formula; case; method; remark; result
β-Si3N4(0001) with 6.0 OH and 6.0 NH per nm², after replacing 4.0 OH per nm² by F; reaction OH(surface) + 1/2 F2(g) → F(surface) + 1/2 O2(g) + 1/2 H2(g), 1.50 nm² cell; HSE06//r²SCAN+rVV10; "not checked against measurements; the starting surface has a lower form"; avg. reaction energy, zero to current coverage -0.70 eV
amorphous TiO2 with 4.1 OH per nm²; "reaction [C6H6N]* + MoCl5 → Cl* + [C6H6N]MoCl4 at a full inhibitor layer of aniline (bound by aniline + OH* → C6H6N* + H2O; 2.7 per nm²), 1.46 nm² cell, gas at 10 Pa"; transition-state theory on r²SCAN+rVV10; "not checked against measurements; from a constrained structure, not a true saddle; its electronic state is in doubt; one patch of a glass that a learned potential made; the products lie above the transition state; with estimated vibrations"; "activation energy of the reaction from the adsorbed state, from the local Arrhenius slope at 400 °C 0.34 eV; log10(ν / s⁻¹) of the reaction out of the adsorbed state at 400 °C 13.2; base-10 logarithm of the unimolecular rate constant from the adsorbed state in s⁻¹ at 400 °C 10.7"